First-principles data

Task: estimate the DFT-r2SCAN result for Nb3S4 (space group P63/m).
Answer: g(EF) 0.48 per eV per atom

Task: estimate the DFT-r2SCAN result for La6NiRu2 (space group C2/m).
Answer: g(EF) 0.85 per eV per atom